SiC (#216) (hydrostatic tensile loading) was studied in HSE06 on r2SCAN geometries (remark: not checked against measurements), where its theoretical strength in hydrostatic tension estimated at the r2SCAN peak-stress strain equals 41.8 GPa.